Q: What does revPBE+D3 give for Ge1 O12 Si4 Sn1 in C2, #5 ((001) biaxial strain, ε = +1%)?
A: The computed lowest direct bandgap is 3.771 eV.

Q: What does SevenNet-0 (machine-learned potential) give for In7PAs6 in R3m?
A: The second-order elastic constant C44 is 15.95 GPa.

Task: estimate the PBE result for Cr1 Ni3 in R-3m, #166 ((0001) biaxial strain, ε = -1.2%).
Answer: a-axis lattice constant 2.460 Å, c-axis lattice parameter 24.78 Å, mass density 8.749 g/cm3, average distance from each atom to its closest neighbor 2.460 Å, shortest center-to-vertex distance in the Ni coordination polyhedron 2.460 Å and longest Ni–neighbour distance in the first coordination sphere 2.515 Å

Q: What does rSCAN give for A-type Y2O3 in P-3m1?
A: The computed lowest direct bandgap is 5.287 eV.
In experiments on Y2O3 (cubic, Ia-3), the band gap is 5.6 eV.